| compound | space group | functional | density of states within about 0.4 eV of the Fermi energy [states/eV per atom] |
|---|---|---|---|
| intermetallic TaW3Nb | Fmm2, #42 | optB86b-vdW | 0.594 |